Computed values

gallium monoarsenide, B replacing Ga adjacent to an As vacancy defect (B_Ga–v_As), charge 0, spin 1/2, about Cs symmetry, nucleus: As with 4 Ga at 2.44 to 2.50 Å, 6.59 Å from the atom with the most spin, mean of 2 alike by hybrid DFT (HSE06) (remark: this charge is never the stable one; the isotropic part lacks core polarization; in a test radical the isotropic part was over 25% off the all-electron value) → isotropic ⁷⁵As hyperfine coupling a 46.1 MHz, axial ⁷⁵As hyperfine coupling b (A∥ = a + 2b) 1.66 MHz